According to PBEsol+D3(BJ), rubidium potassium gold phosphide (RbKAuP) in Ama2, #40 (remark: doubtful) has a reciprocal of the direction-averaged inverse hole effective mass of 1.493 m₀.
According to rev-vdW-DF2, zirconium sulfide (ZrS2) in R-3m, #166 has a reciprocal of the direction-averaged inverse hole effective mass of 0.756 m₀.
At the PBEsol level, Cs2Zn2AsP in P-6m2, #187 (1/1 superlattice) shows a reciprocal of the direction-averaged inverse hole effective mass of 0.128 m₀, a VRH shear modulus G of 24.02 GPa, a VRH Young's modulus of 58.88 GPa, a highest zone-center phonon frequency of the computed cell of 280.9 cm⁻¹, a Poisson's ratio (Voigt–Reuss–Hill average) of 0.226 and a polycrystalline longitudinal elastic wave velocity vl of 3.738 km s⁻¹.
According to PBEsol, scandium indium niobium oxide (ScInNb2O8) in P2_1, #4 (2/2 superlattice) (remark: doubtful) has a reciprocal of the direction-averaged inverse hole effective mass of 3.444 m₀.